Calculated properties

compound & symmetry & case & method & remark & result & lab value \\
\hline
ordered InP0.75As0.25 & I-42m & - & DFT-PBEsol & - & S-wave velocity of the polycrystalline material 2.484 km s⁻¹; Debye temperature Θ_D from the average sound velocity 278.3 K & - \\
Ge1 S1 & - & two-dimensional (2D) nanosheet, biaxial strain ε_∥ = +0.5% & PBEsol+D3(BJ) & doubtful: it relaxed to a cell whose proportions differ from the given one's by over 8% & E_vac − E_VBM 4.79 eV & - \\
BeNi & Pm-3m & - & PET-MAD-S 1.6 (machine-learned potential) & - & V/N 8.6 A^3/atom & - \\
Mo1 S1 Se7 W3 & P3m1 & - & GFN1-xTB (tight binding) & - & calculated energy band gap 1.26 eV & - \\
TiTaSiGe & Pmm2 & +1% uniaxial strain along [010] & DFT-PBEsol & - & V/N 15.5 A^3/atom & - \\
YGaO3 & R-3 & R-3 order with 71% unlike pairs & DFT-PBEsol & - & calculated energy band gap 3.98 eV & - \\
Zn2PbGeO6 & R3 & - & DFT-PBEsol & - & V/N 11.0 A^3/atom & - \\
Ag1 In1 & P3m1 & - & SCAN & doubtful: the k-mesh, or the interpolation on it, may be too coarse & DOS within ~0.2 eV of E_F 0.318 states/eV per atom & - \\
GeTe & P63mc & - & DFT-PBE & doubtful: it includes the strain energy of another functional's geometry & total energy with respect to the NaCl-type structure 99.60 meV atom⁻¹ & - \\
Al1 Ga1 Se3 & C2/m & (001) biaxial strain, ε = +1% & DFT-PBE & - & largest Al–ligand distance in the first coordination shell 2.672 Å; lattice strain Δd/d_0 of the (001) planes -0.499 % & - \\
ordered Ga0.5Sc0.5N & Cm & using the GaAlN2 cell parameters & DFT-PBE & doubtful & CBM effective mass 0.81 mₑ & - \\
ZnO & R-3m & on the lattice of NiO & MACE-MPA-0 (machine-learned potential) & - & K_0 240 GPa & unstrained ZnO (wurtzite, P63mc): bulk modulus 142.6 GPa \\
Mo2 Se6 Te2 Ti1 W1 & Cm & (100) biaxial strain, ε = -0.5% & r2SCAN+rVV10 & - & DOS within ~0.4 eV of E_F 0.322 states/eV per atom & - \\
F8 Na3 Pa1 & I4/mmm & -1.2% [001] uniaxial strain & DFT-r2SCAN & - & lattice parameter a 5.434 Å; lattice parameter c 10.69 Å; ρ 4.756 g/cm^3; mean nearest-neighbour distance 2.252 Å; distance from protactinium to the closest atom in its first coordination shell 2.206 Å; largest Pa–ligand distance in the first coordination shell 2.206 Å & unstrained F8 Na3 Pa1 (tetragonal, I4/mmm): a = 5.487, c = 10.89 Å \\
Al2 Ga1 N3 & P3m1 & (0001) biaxial strain, ε = +1% & DFT-PBE & - & hole effective mass (harmonic mean over directions) 0.736 mₑ; strain energy E_s 2.738 meV atom⁻¹; mean in-plane normal stress in the tension-positive convention 4.103 GPa & - \\
Mn1 Se2 & Pa-3 & AFM, alternating (001) planes & DFT (LDA) & doubtful: it includes the strain energy of another functional's geometry & energy difference ΔE with respect to the ferromagnetically initialised state 44.59 meV per Mn atom & - \\